- interstitial O in amorphous In-Ga-Zn oxide (In:Ga:Zn = 3:1:1), at a site where it rests at charge 0 as a peroxide ion, with O bonded to Zn at 1.96 Å, In at 2.22 Å, In at 2.26 Å, and O bonded to Ga at 2.03 Å, Zn at 2.05 Å, In at 2.59 Å: HISS (remark: a learned potential made the glass; not checked against measurements, and a related check on crystals missed; a single hole may be bound too weakly; one site in one model; a lower form of another sort isn't counted) (0/1−) thermodynamic transition level below the conduction band edge 1.04 eV, (1−/2−) thermodynamic transition level below the conduction band edge 1.60 eV, (0/1−) thermodynamic transition level above the valence band edge 2.07 eV, (1−/2−) thermodynamic transition level above the valence band edge 1.52 eV
- interstitial oxygen in amorphous indium gallium zinc oxide (In:Ga:Zn = 1:3:2), at a site where it rests at charge 0 as a peroxide ion, with O bonded to Ga at 1.87 Å, Zn at 2.13 Å, In at 2.46 Å, and O bonded to In at 2.18 Å, In at 2.26 Å: HISS (remark: a learned potential made the glass; not checked against measurements, and a related check on crystals missed; one site in one model) (0/2−) thermodynamic transition level below the conduction band edge 1.64 eV, (0/2−) thermodynamic transition level above the valence band edge 2.12 eV